Calculated properties

* amorphous MgAl2O4, reaction Mg-O + HF → Mg-F + H-O of one molecule with one Mg-O bond, mean over 3 typical bonds: r2SCAN on r2SCAN+rVV10 geometries (remark: the same calculation in r2SCAN+rVV10 missed its lab check on reaction energies; a learned potential made the glass; the search is unsure in glasses with a metal; many such bonds gave no path) ΔE_rxn (vs. free molecule + empty glass, negative = favourable) -0.69 eV
* ScI3(ad) → ScI2(ad) + I(ad) on Al/Sc-terminated Al3Sc(111) precovered with 10.3 × 10¹⁴ Sc atoms/cm², 1.16 nm² cell: RPBE//rev-vdW-DF2 (remark: the saddle has no imaginary mode on a rigid slab; may include the slab's own magnetism) ETS relative to the gas-phase reactant -2.92 eV, coverage-induced shift of the transition-state energy from its clean-surface value, both relative to the gas phase -1.37 eV
* monoclinic hafnium oxide (P21/c, no. 14), Ta(Hf)-N(O) complex, on the O site with 3 Hf neighbours at a mean 2.08 Å, net spin 1 μB at charge +3 and 0 μB at charge +2, in a metastable form at charge +2: hybrid DFT (HSE06) (remark: one charge is never the lowest (negative U); the pair isn't bound at some charges; such barriers missed their lab check, and real ones can be far lower) electron capture barrier Eb (classical, CCD, initial charge state q = +3) 1.69 eV, Marcus activation energy for electron capture by the defect in charge state +3 1.35 eV
* AB-type thermal ALD process for Al3Ti on Al-terminated Al3Ti(110) (A = Ti(CH3CH(CH3)O)4, B = AlH(CH3)2), doses: 10 Pa for 2 s then 100 Pa for 10 s, with 5 s purges: a mean-field microkinetic model on optB88-vdW//rev-vdW-DF2 (worse than guessing on published processes) (remark: this model missed its lab check; the model has no sink for the precursor's carbon, so any that stays limits growth; saturation is unsure, as dense layers rebuild the surface; the cycles deposit an excess of the co-reactant's metal, with solid Al2O3 favoured; the co-reactant alone keeps depositing its own metal; not yet steady) net per-cycle Al growth at 100 °C 120 atoms/nm², net per-cycle Ti growth at 100 °C 0.037 atoms/nm², net per-cycle Al growth at 200 °C 3700 atoms/nm², net per-cycle Ti growth at 200 °C 0.00 atoms/nm²
* Ru substituting for Cu at the Σ5 (310)[001] symmetric tilt grain boundary in fcc Cu, one Ru atom per 0.20 nm² of boundary, pulled along its normal at 0 K with the lateral lattice held, 40-site bicrystal 3.6 Å across at its narrowest with boundaries 12 Å apart, strain counted from the clean bicrystal's length, tension positive: DFT (r2SCAN) stress along the loading direction at 16.5% strain 18.4 GPa, stress along the loading direction at 17.25% strain 18.7 GPa, stress along the loading direction at 18% strain 14.3 GPa
* B interstitial in a-Ru46W28N26, relaxed from the largest voids, mean over sites: DFT (r2SCAN) (remark: this method missed its lab check; a learned potential made the glass; single hops understate the barrier to diffusion) migration barrier of the lowest-energy single hop, relative to its starting site 1.11 eV, E_sol at the saddle point of the easiest hop, referenced to bulk B 0.40 eV
* TiSi (Pnma), dissolved Mn, rich limits set by the pure elements or spontaneous vacancies, ignoring other compounds: optB86b-vdW on r2SCAN geometries (remark: the same calculation in r2SCAN missed its lab check) equilibrium activation energy Q for diffusion via Ti vacancies in the Ti-rich limit, measured from its lowest-energy site 7.54 eV, Q (V_Ti mechanism, equilibrium, Si-rich, from the most stable site) 4.56 eV
* clean anatase-TiO2(101) slab, surface Ti atom (bonded to 5 O, and to O of the adsorbate; 0.8 Å below the adsorbate-free surface's top heavy atom) beside intact adsorbed CoCp(CO)2, coverage 0.86 per nm²: r2SCAN ΔSCF on r2SCAN+rVV10 geometries (remark: its lab check passed, but had no case like this; less sure for a transition metal in a compound) Ti 2p3/2 CLS in the initial-state approximation, relative to the substrate peak -0.27 eV